gaseous Si(NMe2)3(OMe), name: tris(dimethylamino)(methoxy)silane by G0W0@ωB97X-D3(BJ)//ωB97X-D3(BJ) (remark: not checked against measurements) => binding energy of the occupied level numbered 17 from the HOMO, degenerate sets counted once 20.1 eV, binding energy of the occupied level numbered 18 from the HOMO, degenerate sets counted once 20.9 eV, binding energy of the occupied level numbered 19 from the HOMO, degenerate sets counted once 22.5 eV, binding energy of the occupied level numbered 20 from the HOMO, degenerate sets counted once 22.8 eV, binding energy of the occupied level numbered 21 from the HOMO, degenerate sets counted once 27.5 eV, binding energy of the occupied level numbered 22 from the HOMO, degenerate sets counted once 30.8 eV
gaseous Si(NMe2)3(OEt), name: tris(dimethylamino)(ethoxy)silane by G0W0@ωB97X-D3(BJ)//ωB97X-D3(BJ) (remark: not checked against measurements) => binding energy of the occupied level numbered 17 from the HOMO, degenerate sets counted once 20.1 eV, binding energy of the occupied level numbered 18 from the HOMO, degenerate sets counted once 21.1 eV, binding energy of the occupied level numbered 19 from the HOMO, degenerate sets counted once 22.7 eV, binding energy of the occupied level numbered 20 from the HOMO, degenerate sets counted once 23.9 eV, binding energy of the occupied level numbered 21 from the HOMO, degenerate sets counted once 27.5 eV, binding energy of the occupied level numbered 22 from the HOMO, degenerate sets counted once 30.7 eV